DFT results

## [Ir(NH3)3(H2O)3]⁴⁺ in the aqueous phase, octahedral, doublet
ωB97M-V/SMD//B3LYP-D4 with no outer waters results
HOMO energy: -12.523 eV
LUMO energy (may be a diffuse state): -4.190 eV
continuum solvation energy: -3370.9 kJ/mol
dipole moment (about the center of mass): 1.19 D